DFT results

Formula & Symmetry & Case & Functional & Remark & Result \\
\hline
ZnAlAsSe & Pmn21 & (010) surface & the study of adsorption in HSE06+D4 (starting from r2SCAN's structures) & - & adsorption energy of S by HSE06+D4 0.76 eV \\
BeGeAs2 & I-42d & (110) surface & the study of adsorption in HSE06+D4 (starting from r2SCAN's structures) & - & adsorption energy of S by HSE06+D4 -0.41 eV; adsorption energy of O less that of S by HSE06+D4 0.294 eV \\
InNi₄Zr & F4̄3m & (100) surface plane & the study of adsorption in HSE06+D4 (starting from r2SCAN's structures) & - & adsorption energy of S by HSE06+D4 -2.64 eV \\
Ca2Ag12Al5 & R-3m & (0001) surface & the study of adsorption in HSE06+D4 (starting from r2SCAN's structures) & - & adsorption energy of S by HSE06+D4 -2.226 eV \\
Rh4AlSi3 & R3 & (10-11) surface & the study of adsorption in HSE06+D4 (starting from r2SCAN's structures) & on one of two sides that nearly tie & adsorption energy of S by HSE06+D4 -1.34 eV; adsorption energy of H less that of S by HSE06+D4 1.14 eV \\
Cu2ZnIn2S5 & Cm & (010) surface & the study of adsorption in HSE06+D4 (starting from r2SCAN's structures) & - & adsorption energy of S by HSE06+D4 0.28 eV \\
Cu₂GdNaP₂ & P3̄m1 & (0001) surface plane, slab: large & the study of adsorption in HSE06+D4 (starting from r2SCAN's structures) & - & adsorption energy of S by HSE06+D4 -0.75 eV \\
SrCu4Ag & Cmmm & (010) surface & the study of adsorption in HSE06+D4 (starting from r2SCAN's structures) & - & adsorption energy of S by HSE06+D4 -2.31 eV \\
TbIrGa3 & Pm-3m & (110) surface & the study of adsorption in HSE06+D4 (starting from r2SCAN's structures) & - & adsorption energy of S by HSE06+D4 -2.49 eV \\
Sr2PtAs2 & Cmc21 & (130) surface & the study of adsorption in HSE06+D4 (starting from r2SCAN's structures) & - & adsorption energy of S by HSE06+D4 -1.345 eV \\
SrCu2Al3 & P6/mmm & (10-10) surface & the study of adsorption in HSE06+D4 (starting from r2SCAN's structures) & - & adsorption energy of S by HSE06+D4 -2.44 eV \\